Calculated properties

compound & space group & functional & remark & net spin moment [μB/atom] & experiment \\
\hline
HfRu2Ta3O12 & Cmm2 & DFT (r2SCAN) & - & 0.06 & - \\
NaMn5Ir4As & P4/nmm & DFT (r2SCAN) & the magnetic order is undecided & 0.06 & - \\
tetragonal Cu2CdGe4S10 & No. 122 & DFT (r2SCAN) & - & 0.00 & - \\
LaNi4 & R-3m & DFT (PBEsol) & the magnetic order is undecided & 0.15 & - \\
orthorhombic LaMnSi (lanthanum manganese silicide) & No. 62 & hybrid DFT (HSE06) & the magnetic order is undecided & 0.00 & LaMnSi (PbFCl type, P4/nmm): saturation moment per atom 0.08 μB \\
PbSnTa2S4 & R3m & r2SCAN+rVV10 & - & 0.00 & - \\
AgCuReCl6 & P21 & optB86b-vdW & - & 0.00 & - \\
GaCr8Te16 & P3m1 & r2SCAN+rVV10 & the magnetic order is undecided & 0.00 & - \\
monoclinic GeMoSi2Te3O2F16 & No. 5 & r2SCAN+D4 & - & 0.00 & - \\
cubic CuSbF6 & No. 206 & DFT (r2SCAN) & - & 0.00 & - \\
rhombohedral AuInO2 (gold indium oxide) & No. 166 & r2SCANh & - & 0.00 & - \\
orthorhombic Y3WO7 (yttrium tungsten oxide) & No. 63 & r2SCAN+U & the magnetic order is undecided & 0.09 & - \\
fergusonite LuNbO4 & C2/c & DFT (r2SCAN) & - & 0.00 & - \\
Sn(SO4)2 & P21/c & hybrid DFT (HSE06) & - & 0.00 & - \\
tetragonal ZnAu2SiTe4 & No. 82 & hybrid DFT (HSE06) & - & 0.00 & - \\
cubic LiTl2CeF6 (lithium thallium cerium fluoride) & No. 225 & r2SCAN+U & the magnetic order is undecided & 0.10 & - \\
MgNbAl2 & P4/mmm & DFT (PBEsol) & - & 0.00 & - \\
orthorhombic KCaSbO4 & No. 60 & DFT (r2SCAN) & - & 0.00 & - \\
rhombohedral Ba2TaSbO6 & No. 146 & hybrid DFT (HSE06) & - & 0.00 & - \\
monoclinic NiTi11O24 (nickel titanium oxide) & No. 3 & r2SCAN+U & - & 0.00 & - \\
Hf12Si13 & Pmmn & DFT (r2SCAN) & - & 0.00 & - \\
triclinic Al7GeW12O48 & No. 1 & DFT (r2SCAN) & - & 0.00 & - \\
monoclinic Al15Ti8O36(AsO4) & No. 6 & hybrid DFT (HSE06) & - & 0.00 & - \\
triclinic LiGeSeS & No. 2 & r2SCAN+D4 & - & 0.00 & - \\
triclinic Cu6Cd6Al5GeS18 & No. 1 & r2SCANh & - & 0.00 & - \\
triclinic SrCu15ZnGa15Te32 & No. 1 & HSEsol & - & 0.00 & - \\
cubic MnRhTe (manganese rhodium telluride) & No. 216 & DFT (r2SCAN) & - & 1.37 & - \\
monoclinic Na2SrGeSb2(PO4)6 & No. 15 & DFT (r2SCAN) & - & 0.00 & - \\
triclinic Zr7Sn15TaTcO48 & No. 1 & DFT (r2SCAN) & the magnetic order is undecided & 0.06 & - \\
KSiF5 & Cm & r2SCAN+rVV10 & - & 0.00 & - \\
cristobalite-type BAsO4 & No. 82 & DFT (r2SCAN) & - & 0.00 & - \\
cubic intermetallic LiHfPtAl & No. 216 & DFT (r2SCAN) & - & 0.00 & - \\